substitutional Sc at the Si site 3.0 Å below the Co/Si-terminated CoSi(100) surface / r2SCAN+rVV10 on rescaled rev-vdW-DF2 geometries (remark: the same calculation in rev-vdW-DF2 missed its lab check on pure metals; the slab may have a lower magnetic state) / segregation energy relative to the equivalent site 4.4 Å below the surface (negative if this site is favored): -0.11 eV
Al3Sc in Pm-3m, Cu on Al's site at the coherent twin boundary on (111), a mirror twin / r2SCAN (VASP) (remark: not checked against measurements) / E_seg at the site nearest the fault plane, negative for binding: -0.117 eV
one Ge atom filling a single Si vacancy 2.1 Å beneath the Sc-terminated (010) facet of ScSi, unit-cell axes c < a < b / rev-vdW-DF2 (remark: this method missed its lab check on pure metals; run without spin, though it may be magnetic; reference state: run without spin, though it may be magnetic) / segregation energy relative to the equivalent site 5.4 Å below the surface (negative if this site is favored): -0.01 eV
Rh substituting for one Si atom at a depth of 1.5 Å in Si-terminated IrSi(011), indexed with b < a < c / BEEF-vdW on rescaled rev-vdW-DF2 geometries (remark: the same calculation in rev-vdW-DF2 missed its lab check on pure metals; a whole plane shifted sideways, so it may depend on the slab's size; reference state: a whole plane shifted sideways, so it may depend on the slab's size) / segregation energy relative to the equivalent site 4.5 Å below the surface (negative if this site is favored): -0.50 eV